DFT results

Within DFT (PBE), MoSeO6 (Pmn21, orthorhombic) (remark: doubtful) is found to have a mean density of states in a window of roughly ±0.4 eV centred on E_F of 0.177 states/eV per atom. MoAs (P63/mmc) was studied in DFT (r2SCAN), where its mean density of states in a window of roughly ±0.4 eV centred on E_F equals 0.472 states/eV per atom. Within r2SCAN+rVV10, TaMo3S8 (Imm2, orthorhombic) (under uniaxial strain of +1% in the [001] direction) (remark: doubtful) is found to have a mean density of states in a window of roughly ±0.4 eV centred on E_F of 0.214 states/eV per atom. Within DFT (PBE), HfTa2C3 (C2/m, monoclinic) is found to have a mean density of states in a window of roughly ±0.4 eV centred on E_F of 0.281 states/eV per atom. Within DFT (PBE), NiPt (R-3m, rhombohedral) (NSP calculation) (remark: doubtful) is found to have a mean density of states in a window of roughly ±0.4 eV centred on E_F of 1.803 states/eV per atom. Fe6Co5Ni (Pmmm) (-0.8% uniaxial strain along [010]) was studied in DFT (PBE), where its mean density of states in a window of roughly ±0.4 eV centred on E_F equals 0.843 states/eV per atom, its spin polarization near the Fermi level equals -62.05 %, its maximum site-projected spin moment equals 2.807 Bohr magnetons, its energy difference ΔE with respect to the unstrained lattice equals 0.264 meV per atom and its uniaxial normal stress (compression negative) equals -1.037 GPa. YMn2Al3 (P6/mmm, hexagonal) was studied in DFT (LDA), where its mean density of states in a window of roughly ±0.4 eV centred on E_F equals 0.958 states/eV per atom, its spin polarization near the Fermi level equals -25.65 % and its maximum site-projected spin moment equals 2.128 Bohr magnetons. Within DFT (r2SCAN), HfTa3O8 (R-3, rhombohedral) is found to have a mean density of states in a window of roughly ±0.4 eV centred on E_F of 0.631 states/eV per atom.